According to r2SCAN+rVV10, K$_2$AgU$_3$Se$_8$ [Cm] has a band center ε_5f − E$_F$ of occupied U states of -1.01 eV, a number of electrons in occupied 4p states per Se atom of 4.5 and a band center ε_4p − E$_F$ of occupied Se states of -2.47 eV.
According to r2SCAN+rVV10, Y6AsTe3S2 [C2/m] has a band center ε_5s − E$_F$ of occupied Te states of -12.49 eV, a number of electrons in occupied 5p states per Te atom of 4.6, a band center ε_5p − E$_F$ of occupied Te states of -4.07 eV, a number of electrons in occupied 3p states per S atom of 4.6 and a band center ε_3p − E$_F$ of occupied S states of -5.56 eV.
At the r2SCAN+rVV10 level, NiAlTe [R3m] shows a band center ε_5p − E$_F$ of occupied Te states of -3.81 eV.
At the r2SCAN+rVV10 level, La$_4$SbTe$_2$S [P2/m] shows a band center ε_5p − E$_F$ of occupied Sb states of -2.52 eV, a number of electrons in occupied 5s states per Te atom of 1.6, a band center ε_5s − E$_F$ of occupied Te states of -11.99 eV, a number of electrons in occupied 5p states per Te atom of 4.4, a band center ε_5p − E$_F$ of occupied Te states of -3.72 eV and a number of electrons in occupied 3p states per S atom of 4.5.
According to r²SCAN, Y$_2$W$_2$Si$_2$C [C2/m] has a band center ε_2p − E$_F$ of occupied C states of -3.67 eV.
At the r²SCAN level, LuNi$_4$P$_2$ [P4$_2$/mnm] shows a band center ε_3p − E$_F$ of occupied P states of -5.26 eV.
At the r2SCAN+rVV10 level, CdIn$_4$Sb$_4$S [R3m] shows a band center ε_5s − E$_F$ of occupied Sb states of -9.45 eV, a number of electrons in occupied 5p states per Sb atom of 3.6, a band center ε_5p − E$_F$ of occupied Sb states of -2.61 eV, a number of electrons in occupied 3p states per S atom of 5.0 and a band center ε_3p − E$_F$ of occupied S states of -3.50 eV.
At the r2SCAN+rVV10 level, CsEuHgTe$_3$ [Cmcm] shows a band center ε_5d − E$_F$ of occupied Hg states of -6.72 eV, a number of electrons in occupied 5s states per Te atom of 1.8, a band center ε_5s − E$_F$ of occupied Te states of -10.33 eV, a number of electrons in occupied 5p states per Te atom of 4.7 and a band center ε_5p − E$_F$ of occupied Te states of -1.45 eV.
At the r2SCAN+rVV10 level, Y$_8$PtP$_3$Te$_4$ [R$\bar{3}$m] shows a band center ε_5s − E$_F$ of occupied Te states of -12.23 eV, a number of electrons in occupied 5p states per Te atom of 4.6 and a band center ε_5p − E$_F$ of occupied Te states of -3.82 eV.
According to r2SCAN+rVV10, La6GeSb2Te3 [C2/m] has a band center ε_5s − E$_F$ of occupied Te states of -11.92 eV, a number of electrons in occupied 5p states per Te atom of 4.5 and a band center ε_5p − E$_F$ of occupied Te states of -3.67 eV.
At the r2SCAN+rVV10 level, SrAg$_2$GeTe$_4$ [I222] shows a band center ε_5s − E$_F$ of occupied Te states of -11.65 eV, a number of electrons in occupied 5p states per Te atom of 4.6 and a band center ε_5p − E$_F$ of occupied Te states of -3.13 eV.
According to r2SCAN+rVV10, Ce$_2$Te$_5$ [Cmcm] has a band center ε_5p − E$_F$ of occupied Te states of -2.87 eV.
According to r2SCAN+rVV10, RbMnThS$_3$ [Cmcm] has a band center ε_5f − E$_F$ of occupied Th states of -3.21 eV, a number of electrons in occupied 3p states per S atom of 4.7 and a band center ε_3p − E$_F$ of occupied S states of -4.42 eV.
According to r2SCAN+rVV10, Y$_6$Ge$_2$BiTe$_3$ [C2/m] has a band center ε_6s − E$_F$ of occupied Bi states of -11.30 eV, a number of electrons in occupied 6p states per Bi atom of 3.8, a band center ε_6p − E$_F$ of occupied Bi states of -2.66 eV, a number of electrons in occupied 5s states per Te atom of 1.7, a band center ε_5s − E$_F$ of occupied Te states of -12.29 eV and a number of electrons in occupied 5p states per Te atom of 4.6.
At the r2SCAN+rVV10 level, K$_2$Pd$_2$NpSe$_4$ [C2/m] shows a band center ε_5f − E$_F$ of occupied Np states of -0.95 eV, a number of electrons in occupied 4p states per Se atom of 4.6 and a band center ε_4p − E$_F$ of occupied Se states of -2.94 eV.
At the r2SCAN+rVV10 level, BaTeSe$_3$ [P2$_1$/c] shows a band center ε_4p − E$_F$ of occupied Se states of -2.68 eV.
According to r²SCAN, LaNi$_2$P$_2$ [P4/nmm] has a band center ε_3p − E$_F$ of occupied P states of -4.28 eV.
According to r2SCAN+rVV10, Sn3SbSe2 [Pnma] has a band center ε_5p − E$_F$ of occupied Sb states of -3.25 eV, a number of electrons in occupied 4p states per Se atom of 4.5 and a band center ε_4p − E$_F$ of occupied Se states of -3.38 eV.
According to r²SCAN, Hf$_4$GaC$_2$Bi [P$\bar{6}$m2] has a band center ε_2p − E$_F$ of occupied C states of -3.87 eV, a number of electrons in occupied 6s states per Bi atom of 1.7, a band center ε_6s − E$_F$ of occupied Bi states of -11.97 eV, a number of electrons in occupied 6p states per Bi atom of 3.4 and a band center ε_6p − E$_F$ of occupied Bi states of -4.02 eV.
According to r2SCAN+rVV10, TlBi$_2$ [P6/mmm] has a band center ε_6p − E$_F$ of occupied Bi states of -2.75 eV.
According to r2SCAN+rVV10, LaIn$_2$SnTe$_4$ [P2/m] has a band center ε_5p − E$_F$ of occupied Te states of -2.63 eV.
According to r2SCAN+rVV10, BaGeP [P2$_1$/m] has a band center ε_3p − E$_F$ of occupied P states of -1.93 eV.
At the r2SCAN+rVV10 level, Ca$_2$PuTe$_3$ [Immm] shows a band center ε_5p − E$_F$ of occupied Te states of -3.62 eV.
According to r²SCAN, Y6P3SeS2 [C2/m] has a band center ε_3p − E$_F$ of occupied S states of -5.10 eV.
At the r2SCAN+rVV10 level, Au$_2$SnTe$_3$ [Imm2] shows a band center ε_5s − E$_F$ of occupied Te states of -12.07 eV, a number of electrons in occupied 5p states per Te atom of 4.3 and a band center ε_5p − E$_F$ of occupied Te states of -3.61 eV.
At the r2SCAN+rVV10 level, Rb$_3$SrCe$_2$S$_6$ [C2/m] shows a band center ε_3p − E$_F$ of occupied S states of -2.24 eV.
At the r2SCAN+rVV10 level, K$_2$NaSnAs$_2$ [Ibam] shows a band center ε_4s − E$_F$ of occupied As states of -10.66 eV, a number of electrons in occupied 4p states per As atom of 4.2 and a band center ε_4p − E$_F$ of occupied As states of -2.50 eV.
According to r2SCAN+rVV10, In$_3$Te [R$\bar{3}$m] has a band center ε_5p − E$_F$ of occupied Te states of -3.31 eV.
According to r2SCAN+rVV10, Ca$_2$InBiSb [P2$_1$/m] has a band center ε_6p − E$_F$ of occupied Bi states of -2.26 eV, a number of electrons in occupied 5s states per Sb atom of 1.7, a band center ε_5s − E$_F$ of occupied Sb states of -9.48 eV, a number of electrons in occupied 5p states per Sb atom of 4.6 and a band center ε_5p − E$_F$ of occupied Sb states of -2.37 eV.
According to r2SCAN+rVV10, Ba$_2$La$_2$Bi$_2$P [I4/mmm] has a band center ε_6s − E$_F$ of occupied Bi states of -10.73 eV, a number of electrons in occupied 6p states per Bi atom of 4.3, a band center ε_6p − E$_F$ of occupied Bi states of -2.21 eV, a number of electrons in occupied 3p states per P atom of 3.9 and a band center ε_3p − E$_F$ of occupied P states of -2.99 eV.
According to r²SCAN, β-ThNi$_2$P$_2$ has a band center ε_3p − E$_F$ of occupied P states of -4.76 eV.
According to r2SCAN+rVV10, AgMgSn$_2$Te$_4$ [P2/m] has a band center ε_5s − E$_F$ of occupied Te states of -11.45 eV, a number of electrons in occupied 5p states per Te atom of 4.6 and a band center ε_5p − E$_F$ of occupied Te states of -2.92 eV.